Tl(0001) on PtSi(011) (MnP structure)
functional: r2SCAN+rVV10
work of separation: 1.36 J/m2
metal–substrate work of adhesion W$_a$ (not exceeding 2σ_metal): 0.94 J/m2
contact angle (CA): 0 degrees
separation between the metal and substrate slabs: 2.18 Å

Fm-3m NdSb(100) on R-3m RbLaO2(0001)
functional: r2SCAN+rVV10 with HSE06 band edges
remark: this method failed a lab check: a barrier's change between two metals on one substrate; 4f levels left out
barrier height Φ$_{Bn}$: 4.03 eV
barrier height Φ$_{Bp}$: 0.71 eV

F$\bar{4}$3m GaP (100)/I$\bar{4}$2d AgAlSe$_2$ (101)
functional: r2SCAN+rVV10
work of separation: 0.81 J/m2
shortest interfacial contact distance: 2.31 Å
interface dipole potential step ΔV: -0.23 eV

BAs (001) contacted by NbB$_2$
functional: r2SCAN with HSE06 band edges
remark: this method failed a lab check: a barrier's change between two contacts on one III–V crystal; this method failed a lab check: a barrier's change between two nitrides or other such compounds on Si or Ge
barrier height Φ$_{Bn}$: 1.29 eV
barrier height Φ$_{Bp}$: 0.47 eV